First-principles data

1. interstitial F in amorphous InGaZnO4, charge -1, as a fluoride ion, with F bonded to Zn at 1.96 Å, In at 2.11 Å, Zn at 2.38 Å: DFT (r2SCAN) (remark: a learned potential made the glass) highest harmonic LVM wavenumber of the defect in a rigid host 480 cm-1, Bader charge of that F -0.80 e
2. fluorine incorporated in place of oxygen in an amorphous In-Ga-O network (In-to-Ga ratio of 1 to 2), +1 charge state, F as fluoride coordinated to Ga (2.00 Å) and In (2.22 Å): DFT (r2SCAN) (remark: a learned potential made the glass) highest harmonic LVM wavenumber of the defect in a rigid host 384 cm-1, Bader charge of that F -0.81 e
3. F interstitial defect in amorphous Ga2O3, defect charge -1, fluoride anion with Ga–F bonds of 1.96 Å and 2.24 Å: DFT (r2SCAN) (remark: a learned potential made the glass) highest harmonic LVM wavenumber of the defect in a rigid host 363 cm-1, Bader charge of that F -0.80 e
4. substitutional N at the O site in a-InGaZnO with In:Ga:Zn = 1:4:1, charge -1, as a nitride ion, with N bonded to Ga at 1.91 Å, Ga at 1.96 Å, Ga at 1.96 Å, Ga at 1.99 Å: DFT (r2SCAN) (remark: a learned potential made the glass) highest harmonic LVM wavenumber of the defect in a rigid host 660 cm-1, Bader charge of that N -1.61 e
5. fluorine interstitial defect in amorphous In-Ga-Zn oxide of metal composition In:Ga:Zn = 10:1:1, charge -1, as a fluoride ion, with F bonded to In at 2.24 Å, Zn at 2.42 Å, In at 2.50 Å, In at 2.64 Å: DFT (r2SCAN) (remark: a learned potential made the glass) highest harmonic LVM wavenumber of the defect in a rigid host 284 cm-1, Bader charge of that F -0.82 e
6. N on O's site in amorphous In-Zn oxide (In:Zn = 5:1), charge -1, as a nitride ion, with N bonded to Zn at 1.96 Å, In at 2.15 Å, In at 2.16 Å, In at 2.28 Å, Zn at 2.48 Å: DFT (r2SCAN) (remark: a learned potential made the glass) highest harmonic LVM wavenumber of the defect in a rigid host 578 cm-1, Bader charge of that N -1.54 e
7. fluorine interstitial (F_i) in amorphous Ga-Zn oxide with Ga:Zn = 1:5, charge -1, as a fluoride ion, with F bonded to Zn at 2.09 Å, Zn at 2.20 Å, Zn at 2.31 Å, Zn at 2.42 Å: DFT (r2SCAN) (remark: a learned potential made the glass) highest harmonic LVM wavenumber of the defect in a rigid host 279 cm-1, Bader charge of that F -0.82 e
8. chlorine interstitial defect in amorphous In-Ga-Zn oxide of metal composition In:Ga:Zn = 2:3:1, charge -1, as a chloride ion, with Cl bonded to In at 2.47 Å, In at 2.67 Å: DFT (r2SCAN) (remark: a learned potential made the glass) highest harmonic LVM wavenumber of the defect in a rigid host 274 cm-1, Bader charge of that Cl -0.65 e